Crystal, Space group, Theory, Result
NbWMo4, Cmm2, PET-MAD-S 1.6 (machine-learned potential), atomic volume 16.2 Å3/atom
SrZnO2, Pnma, r²SCAN, E_form -2.35 eV atom⁻¹